Calculated properties

[r2SCAN+rVV10] titanium tin oxide Ti2SnO6 in P63/mcm, hexagonal: net moment = 0.00 μB per atom
[r²SCAN] CaTi5Ag intermetallic in P21/m, monoclinic: net moment = 0.02 μB per atom
[r²SCAN] Mn3Co2Ga intermetallic in Cmmm, orthorhombic (remark: the magnetic order is undecided): net moment = 2.13 μB per atom
[r²SCAN] erbium iron nitride ErFe3N4 in Cmc21, orthorhombic (remark: 4f moments left out): net moment = 0.00 μB per atom
[r²SCAN] dysprosium zirconium nitride DyZr3N2 in R-3m, rhombohedral (remark: 4f moments left out): net moment = 0.00 μB per atom
[r2SCAN+rVV10] GaSb3O6 in P21, monoclinic: net moment = 0.00 μB per atom
[r²SCAN] ZrGe2N4 in R-3, rhombohedral: net moment = 0.00 μB per atom
[r2SCAN+rVV10] CuPt-ordered In2SbAs in R3m: net moment = 0.00 μB per atom